Y4PNS2 [P2/m, #10] / r2SCAN / average volume per atom: 20 A^3/atom
NbReMo2Se8 [Pmm2], -1.5% biaxial strain in the (010) plane / r²SCAN+rVV10 / calculated band gap: 0.0 eV
ordered Cd0.5Hg0.25Zn0.25Se0.75S0.25 [Pmm2, #25] / r2SCAN / electron band mass: 0.08 m_e
Ta2AuAl [Cmm2, #35] / HSE06 / calculated band gap: 0.0 eV
MgRhZnGa [F-43m, #216] / optB88-vdW / average volume per atom: 15 A^3/atom
CsNbS2 [P-6m2, #187] / MACE-MPA-0+D3(BJ) (machine-learned potential) (remark: without LO-TO splitting) / highest Γ-point phonon frequency: 375 cm^-1
Ag3AuS2 [R-3m, #166] / HSE06 / calculated minimum direct band gap: 2.802 eV
CdO [I4/m, #87], under uniaxial strain of +1.2% in the [100] direction / r2SCAN / min. optical phonon freq. at Γ (imag. as negative): 35.77 cm^-1